DFT results

B2GP-PLYP-D3(BJ)//ωB97X-D3(BJ) predicts that the gas-phase ion-pair formation e⁻ + Li(allyl) → Li⁺ + allyl⁻ + e⁻ (remark: not checked against measurements) has a thermodynamic energy threshold E_thr at 0 K of 7.12 eV.

B2GP-PLYP-D3(BJ)//ωB97X-D3(BJ) gives the gas-phase dissociative electron attachment e⁻ + AlH2Ph → AlH2⁻ + Ph (remark: not checked against measurements) a thermodynamic energy threshold E_thr at 0 K of 3.09 eV.

ωB97M-V//ωB97X-D3(BJ) predicts that the dissociative (e,2e) ionization of gas-phase Al(OAc) to Al⁺ and neutral OAc (remark: not checked against measurements) has a thermodynamic energy threshold E_thr at 0 K of 11.17 eV.

r2SCAN-D4//ωB97X-D3(BJ) predicts that the gas-phase dissociative electron attachment e⁻ + BiBr → Bi + Br⁻ (remark: not checked against measurements) has a thermodynamic energy threshold E_thr at 0 K of -0.58 eV.